{"compound": "wurtzite AlN", "system": "Ni substitutional on Al (NiAl), charge -1, spin 1, about Cs symmetry, nucleus: Al with 4 N at 1.83 to 1.91 Å, 3.13 Å from the atom with the most spin, mean of 2 alike", "method": "DFT-HSE06", "remark": "the isotropic part lacks core polarization", "isotropic ²⁷Al hyperfine coupling a [MHz]": -1.30, "axial ²⁷Al hyperfine coupling b (A∥ = a + 2b) [MHz]": 0.71}
{"compound": "corundum (Al2O3)", "system": "Hf–vacancy defect pair (HfAl–VAl), charge 0, spin 1, about C1 symmetry, nucleus: Al with 6 O at 1.83 to 1.96 Å, 1.88 Å from the atom with the most spin", "method": "r2SCAN on HSE06 geometries", "remark": "the isotropic part lacks core polarization", "isotropic ²⁷Al hyperfine coupling a [MHz]": -9.66, "axial ²⁷Al hyperfine coupling b (A∥ = a + 2b) [MHz]": 0.58}